First-principles data

r²SCAN+rVV10 run on fluorine-modified In2O3(111) (bixbyite, bare starting surface, 0.6 substitutions/nm², each replacing one O with 2 F), cell area 1.78 nm² finished: mean net atomic charge (Bader) of added F with 2 In neighbors = -0.79 e, mean length of the F-In bonds formed by added F with In coordination number 2 = 2.249 angstrom
rev-vdW-DF2//r²SCAN+rVV10 run on amorphous SiO2 surface bearing 4.1 OH groups per nm², bis(ethylcyclopentadienyl)ruthenium adsorbed on a full inhibitor layer of (diethylamino)trimethylsilane (bound by SiMe3(NEt2) + H* → SiC3H9* + C4H11N; 2.8 per nm²), less one molecule per cell,, supercell area of 1.45 nm² (remark: not checked against measurements; one patch of a glass that a learned potential made; the slab has a lower form) finished: ΔE_ads for the molecularly adsorbed state (negative = stable) = -0.75 eV
DFT (r2SCAN) run on cubic Al3Sc (space group Pm-3m, No. 221), S_i center (remark: a host atom left its site as it relaxed) finished: ΔV_rel, 216-site supercell = 22.5 Å^3, nearest defect atom–Al distance = 2.23 angstrom
r²SCAN+rVV10 run on a-SiN:H ([H] = 20 at.%, cell composition Si44N62H26), reaction Si-N + NH3 → Si-NH2 + H-N of one molecule with one Si-N bond, at one 1.79 Å bond picked for a low transition state and for a low product, with the attacked Si bonded to 1 H and 3 N, and the leaving N to 1 H and 2 Si at angles of 109° and 136° to the bond, in the product (remark: the glass is a bond-switching model) finished: Bader charge on Si at the site of attack = 3.02 e, partial charge (Bader) on the leaving N = -1.60 e, Bader charge of the nitrogen from the molecule = -1.66 e, net Bader charge on the transferring H = 0.42 e
LAK + Boltzmann transport with a constant mean free path run on L12 PdCu3 (space group Pm-3m, No. 221), at the r2SCAN equilibrium geometry (remark: not checked against measurements) finished: three-axis-averaged transverse orbital Δρ/ρ(0) at Bℓ = 100 T nm (ℓ the mean free path) = 1.6 %, three-axis-averaged transverse orbital Δρ/ρ(0) at Bℓ = 1000 T nm (ℓ the mean free path) = 18 %, orbital Δρ∥/ρ0 averaged over three axes at Bℓ = 100 T·nm = 0.25 %, orbital Δρ∥/ρ0 averaged over three axes at Bℓ = 1000 T·nm = 4.3 %
r²SCAN+rVV10//rev-vdW-DF2 run on reaction Ti(CH3)(Cp)* → Ti(Cp)* + CH3* on Si-terminated C54-TiSi2(111) (remark: the same calculation in rev-vdW-DF2 missed its lab check) finished: forward barrier Ea,fwd, referenced to the adsorbed reactant = 0.14 eV
DD-PBE0 on HSE06 geometries run on β-Si3N4, P_Si–V_N complex, charge +1, spin 1/2, on the N site with 3 Si at a mean 1.74 Å, about C1 symmetry, nucleus: Si with 4 N at 1.73 Å, 5.89 Å from the atom with the most spin (remark: this charge is never the stable one) finished: atomic spin population (Voronoi partitioning) = 0.008 electrons
rev-vdW-DF2 run on reaction Ru(Me-amd)2(CO)2* + O* → Ru(CH3NC(CH3)NCH2)(Me-amd)(CO)2* + OH* on Ru(0001), Me-amd: N,N'-dimethylacetamidinate (remark: this method puts whole depositions too far uphill) finished: ΔE of reaction with adsorbates at infinite separation = -0.83 eV
PBEsol ΔSCF on r²SCAN+rVV10 geometries run on bare NiAl (110) substrate, F atom (in CF; bonded to C) of reacted CF2 (split into CF (on Al and Ni) and F (on Al)), at a coverage of 1.08/nm² (remark: its lab check passed, but had no case like this; other products may be lower) finished: fluorine 1s electron binding energy below the Fermi level after calibration against a single experimental peak = 684.97 eV
RPBE//r²SCAN+rVV10 run on ZrF4 in the amorphous phase, reaction Zr(CH3)3* + F* → Zr vacancy + ZrF(CH3)3(g) at a top Zr atom (originally bonded to 6 F), cell area 1.39 nm² (remark: not checked against measurements; one site of one small amorphous model) finished: desorption energy of the volatile etch product = 0.62 eV
r²SCAN on r²SCAN+rVV10 geometries run on bare TiN (100) substrate, O atom (bonded to C; O-C 1.14 Å) of intact adsorbed W(CO)6, at a coverage of 0.86/nm² (remark: a charge-transfer final state, so the main line may lie higher) finished: Bader charge on core-ionised O, counting the hole's positive charge = -0.74 e, change in adsorbate Bader electron population from the ground state to the core-hole state (overestimates electron transfer) = 0.96
ωB97M-V//r²SCAN+rVV10 run on H-passivated Si(001)-(2×1), reaction SiCl2(g) + H* → SiHCl2* (insertion in a surface bond) at a surface Ge atom next to Si, surface supercell of 2.36 nm² (remark: not checked against measurements) finished: Ea from the adsorbed state = 0.82 eV, transition-state energy relative to the separated reactants = 0.31 eV, reverse barrier height Eb,rev = 2.30 eV, overall activation energy, largest rise from any state to a later one = 0.82 eV
DFT (r2SCAN) run on amorphous In-Ga oxide (In:Ga = 3:1), O atom (bonded to 2 In and 1 Ga; 3.41 Å from the defect) at interstitial H (charge -1; as H on metal; nearest metals Ga at 1.5 Å, Ga at 3.0 Å, In at 3.0 Å, Ga at 3.1 Å and Ga at 3.2 Å) (remark: such values missed their lab check; a learned potential made the glass; usually not the lowest form at this charge; the sign means little, as η is near 1) finished: oxygen-17 quadrupolar coupling C_Q = 1.20 MHz, quadrupolar asymmetry parameter ηQ = 0.93
r²SCAN+rVV10 run on rock-salt MgO with 2 Sr for Mg in 16 formula units, one quasi-random cell, stress-free, space group Fmmm (remark: not checked against measurements) finished: average bond length at the Sr sites = 2.347 angstrom, shortest Sr–ligand distance = 2.322 angstrom, effective coordination number of Sr = 6, maximum displacement d_max of Sr from its ideal site = 0.01 angstrom, average bond length at the Mg sites = 2.134 angstrom, shortest Mg–ligand distance = 1.985 angstrom
r²SCAN with a full core hole run on amorphous multicomponent oxide with In, Ga and Zn cations in a mole ratio of 3:1:1, mean spectrum of 8 random O atoms, no defects, quench #2, broadening = 1 eV, energy calibrated to expt. ZnO peak (remark: not checked against measurements; a learned potential made the glass) finished: O K-edge XAS peak cross-section (1st of 2 peaks) = 0.93 Mb, O K-edge XANES peak height (absolute cross section, 2nd of 2 peaks) = 0.69 Mb
LAK on r²SCAN geometries run on amorphous InGaZnO4 of low density (4.75 g/cm³), H atom (of a hydroxyl; nearest O at 0.972 and 2.45 Å; its O has Zn at 1.94 Å (which has 4 O), Zn at 2.13 Å (3 O), In at 2.17 Å (6 O)) at interstitial H (charge -1; as a hydroxyl; nearest metals Zn at 2.4 Å, In at 2.5 Å, Zn at 2.5 Å, Zn at 2.9 Å and Ga at 3.1 Å) (remark: such values missed their lab check, which had only other elements; a learned potential made the glass; metals trap two of the electrons, and in HSE06 such forms are almost never as stable as charge +1) finished: ²H C_Q = 0.280 MHz, quadrupolar asymmetry parameter ηQ = 0.04
DFT (r2SCAN) run on monoclinic YAl3N4 (space group Cm, No. 8), Ni_i center, ordered alloy (remark: a lower state may be missing) finished: on-site magnetic moment of Ni in the +1 charge state, integrated over the PAW sphere = 0.83 μ_B
PBE0-D3(BJ) run on gas-phase reaction In(vinyl)Cl2 → InHCl2 + C2H2 (remark: not checked against measurements) finished: enthalpy of reaction at 298 K = 181.7 kJ/mol, reaction entropy ΔSr (298 K, 1 bar) = 137 J/(mol K)
scalar-relativistic r²SCAN run on isolated Al⁰–Cs⁰ atom pair, screened-to-unscreened ratio of the internuclear potential, for the lowest state found (remark: not checked against measurements) finished: screening function χ at an internuclear separation of 0.25 Å = 0.184, screening function χ at an internuclear separation of 0.3 Å = 0.147, screening function χ at an internuclear separation of 0.35 Å = 0.118, screening function χ at an internuclear separation of 0.4 Å = 0.0952, screening function χ at an internuclear separation of 0.45 Å = 0.0776, screening function χ at an internuclear separation of 0.5 Å = 0.0644
HSE06-D3(BJ)//r²SCAN+rVV10 run on Cu2O(100) with 5.6 bridging OH/nm² (model of native copper oxide), reaction O-H* + Hf(NO3)4 → O-Hf(NO3)3* + HNO3, supercell area of 1.43 nm² (remark: r2SCAN+rVV10 missed its lab check on barriers) finished: activation barrier relative to the adsorbed state = 0.53 eV, transition-state energy relative to the separated reactants = -1.17 eV
DFT (r2SCAN) run on amorphous multicomponent oxide with In, Ga and Zn cations in a mole ratio of 1:2:1, O atom (bonded to 1 In and 2 Ga; 3.27 Å from the defect) at an O vacancy (charge 0; the missing O was bonded to 2 Ga and 1 Zn; nearest metals Zn at 1.6 Å, Ga at 1.6 Å, Ga at 1.6 Å, Ga at 3.1 Å and Ga at 3.3 Å) (remark: such values missed their lab check; a learned potential made the glass) finished: oxygen-17 quadrupolar coupling C_Q = 4.29 MHz, quadrupolar asymmetry parameter ηQ = 0.57
DFT-PBEsol run on Ru3 cluster on Pt(111), adsorbed without reacting with the surface (remark: the same calculation in r2SCAN+rVV10 missed its lab check; the heaped form may be barely stable, or a saddle; its magnetic state differs between methods) finished: energy of the heaped or upright form less the flat-lying form = 1.48 eV
rev-vdW-DF2 run on reaction Ir(acac)(CO)2* → Ir(CH3C(O)CC(CH3)O)(CO)2* + H* on Ir(111), acac: acetylacetonate (remark: this method puts whole depositions too far uphill) finished: ΔE of reaction with adsorbates at infinite separation = -0.22 eV
ωB97X-D3(BJ) run on protolytic elimination of HCl from RhCl(CO)2 + CH3OH to form Rh(CH3O)(CO)2 in the gas phase finished: ΔS of reaction at 1 bar and 298 K = -9.4 J/(mol K), ΔZPVE from reactants to products = -11.1 kJ/mol
r²SCAN+rVV10 run on free-standing (011) slab of monoclinic (P21/c) ZrO2 with 8 cation layers, after adsorption of 1 HCl per 38 Å² on each of the two surfaces (remark: not checked against measurements) finished: surface energy σ (mean of both faces, relative to the crystal and free HCl at 0 K) = 0.64 J/m2, E_form from bulk monoclinic P21/c and free molecular HCl at 0 K = 187.9 meV per cation, [E(slab + n HCl) − E(bare slab) − n E(HCl)]/n = -2.762 eV
binary-encounter-Bethe (BEB) theory on Hartree-Fock orbitals with an ωB97M-V threshold run on gaseous GaCl3(OMe2), name: trichloro(dimethyl ether)gallium (remark: not checked against measurements) finished: rate coefficient for ionization by electron impact (Maxwell–Boltzmann distribution, k_BT_e = 2 eV) = 2.4e-16 m³/s, rate coefficient for ionization by electron impact (Maxwell–Boltzmann distribution, k_BT_e = 3 eV) = 2.6e-15 m³/s, rate coefficient for ionization by electron impact (Maxwell–Boltzmann distribution, k_BT_e = 5 eV) = 2e-14 m³/s, rate coefficient for ionization by electron impact (Maxwell–Boltzmann distribution, k_BT_e = 10 eV) = 1.2e-13 m³/s
RPBE run on diffusion of the Al vacancy along the metastable form of the coincidence interface of NiAl(110) with N-terminated wurtzite AlN(000-1), domain-matched at 8:11 surface unit cells, 12.4° twist, AlN carrying strains of 3.7% and -2.7% (remark: the same calculation in r2SCAN missed its lab check; an idealized interface; the clean interface may be only metastable) finished: energy change on moving the defect from bulk NiAl to the boundary (negative if energetically favourable) = -1.45 eV
CCSD(T) with measured sublimation enthalpies run on reaction MoH2Cp2(g) + 4/3 (CH3)2NNH2(g) → Mo(s) + 2 cyclo[CH2CH2CH2CHCH](g) + 4/3 CH3NCH2(g) + 2/3 N2(g) finished: enthalpy change of the reaction at 298 K = -2.19 eV
r²SCAN+rVV10 run on cadmoselite (CdSe), O_i center (remark: the spin is unsure; a lower state may be missing) finished: number of unpaired electrons in the +1 charge state = 1, number of unpaired electrons in the 0 charge state = 0.0, on-site magnetic moment of O in the +1 charge state, integrated over the PAW sphere = 0.19 μ_B
LC-ωPBE-D3(BJ)/SMD//B3LYP-D4 with no outer waters and a literature proton hydration energy run on aqueous-phase conversion of [SbF(OH)3]⁻ to [SbF(OH)4]²⁻ that consumes H2O and liberates H⁺ (remark: the same calculation in ωB97M-V/SMD missed its lab check; the method's mean absolute error on like measurements is 4.1 log units) finished: acidity constant pK_a at 25 °C = 27.6
HISS + one-dimensional multiphonon theory with HSE06 coupling run on monoclinic HfO2, Ta_i center, total magnetic moment 0 μB for q = +1 and 1 μB for q = 0 (remark: a lower electronic state was found; the carrier changes its orbital on the way; from an extrapolated curve; near or past the s-wave limit, so it only shows fast capture; such values missed their lab check badly, and real capture can be far faster) finished: direct multiphonon-emission cross section for conduction-band electron capture at 300 K, q = +1 = 2.4e-13 cm²
HSE06 (relaxed in HSE06) run on one F atom replacing one O atom in amorphous Ga-Zn oxide (Ga:Zn atomic ratio 1:2), 4-fold O site, pre-defect Zn–O distances 1.90/1.92/1.95/2.04 Å (remark: a learned potential made the glass; not checked against measurements; one site in one model; the ion has left its site, so it's more like an interstitial near a neutral vacancy) finished: Ec − ε(+/−) = -0.31 eV